Simulation summary

formula & system & functional & remark & energy of the +2/+1 transition level relative to the valence-band edge of ZnO [eV] & energy of the +2/0 transition level relative to the valence-band edge of ZnO [eV] \\
\hline
O vacancy with added 2 H near the interface of amorphous Al2O3 on ZnO(11-20) & distance from interface 1 into the ZnO: 0.5 Å & r2SCAN & one site in one model; one charge is only metastable; the same calculation in HSE06 missed its lab check & 4.13 & 2.13 \\